Computed values

[DFT-r2SCAN] Ga5AlAs6 (R3), Si substituting for As (site 3 of 4), 1 in 12: substitution energy = 1.8 eV
[DFT-PBEsol] ordered Ge0.25Si0.75 (Cmcm), substitutional Co on the Si site (next to 1 Ge and 3 Si), 1-in-24 replacement: substitution energy = 1.4 eV
[DFT (LDA)] CaN2 (I4/mmm), P substituting for N, 1 in 16 (remark: doubtful: it includes the strain energy of another functional's geometry): substitution energy = 1.5 eV
[DFT-r2SCAN] Mg2ZrO4 (Imma), substitutional La on the Zr site, 1-in-4 replacement (remark: doubtful: it includes the strain energy of another functional's geometry): substitution energy = 4.4 eV
[PBEsol+D3(BJ)] NaCl-type AgCl, substitutional Li on the Ag site, 1-in-16 replacement: substitution energy = -3.0 eV
[DFT-PBE] ordered YTa0.5Nb0.5O4 (C2), substitutional Ba on the Y site (site 2 of 2), 1-in-4 replacement: substitution energy = 5.2 eV
[DFT-r2SCAN] Ga5AlN6 (R3), substitutional P on the N site (site 2 of 4), 1-in-24 replacement: substitution energy = 2.5 eV
[PET-OMat-S (machine-learned potential)] SnGe7 (P3m1), In substituting for Sn, 1 in 4: substitution energy = 0.3 eV
[MACE-MPA-0 (machine-learned potential)] Mg2LaTaO6 (R-3), substitutional Ba on the La site, 1-in-4 replacement: substitution energy = 2.7 eV
[DFT-r2SCAN] InGa5N6 (P3m1), substitutional As on the N site (site 1 of 6), 1-in-18 replacement: substitution energy = 2.5 eV
[DFT (LDA)] ordered YSc0.5Al0.5N2 (R-3m), substitutional O on the N site (next to 3 Al and 3 Y), 1-in-16 replacement: substitution energy = -3.3 eV
[SevenNet-0 (machine-learned potential)] NaCrSe2 (R-3m), substitutional Cd on the Na site, 1-in-7 replacement: substitution energy = 1.4 eV